Sr2Au4Ge3Sb [C222, #21], substitutional Ca impurity at the Sr site (Ca_Sr), 1 of 6 replaced by r2SCAN -> substitutional energy 0.4 eV
Rh2Al5 [P63/mmc], Ge substituting for Al (next to 6 Al and 6 Rh), 1 in 20 by r2SCAN -> substitutional energy 1.7 eV
MgZn3Ga2 [Immm], Sn substituting for Mg, 1 in 6 by r2SCAN -> substitutional energy 1.4 eV
KNaS [Pnma, #62], substitutional Br impurity at the S site (Br_S), 1 of 8 replaced by r2SCAN+rVV10 -> substitutional energy 1.4 eV
AuCu2Zn [Pmmm, #47], substitutional Ag impurity at the Cu site (Ag_Cu), 1 of 16 replaced by MACE-MPA-0 (machine-learned potential) -> substitutional energy 0.3 eV
Zr5Sn3Si [P6_3/mcm, #193], substitutional As impurity at the Sn site (As_Sn), 1 of 12 replaced by HSE06 (remark: doubtful: it includes the strain energy of another functional's geometry) -> substitutional energy -0.9 eV
Pt7Cu2 [P-31m, #162], substitutional Mn impurity at the Cu site (Mn_Cu), 1 of 6 replaced by MACE-MPA-0 (machine-learned potential) -> substitutional energy -1.1 eV
CaPt3PdB [P6/mmm, #191], substitutional Au impurity at the Pd site (Au_Pd), 1 of 6 replaced by r2SCAN -> substitutional energy -0.2 eV
Hf2Pt [Fd-3m, #227], substitutional Sc impurity at the Hf site (Sc_Hf) (14-fold site), 1 of 16 replaced by r2SCAN+SOC (remark: doubtful: it includes the strain energy of another functional's geometry) -> substitutional energy -0.4 eV
Gd3InO6 [R-3, #148], substitutional Zr impurity at the In site (Zr_In) (site 2 of 2), 1 of 4 replaced by r2SCAN -> substitutional energy -3.5 eV
SrRu2GeP [I4mm, #107], substitutional Fe impurity at the Ru site (Fe_Ru), 1 of 10 replaced by optPBE-vdW (remark: doubtful: it includes the strain energy of another functional's geometry) -> substitutional energy 0.5 eV
β-lead monoxide, substitutional Hf impurity at the Pb site (Hf_Pb), 1 of 16 replaced by BEEF-vdW (remark: doubtful: it includes the strain energy of another functional's geometry) -> substitutional energy -2.6 eV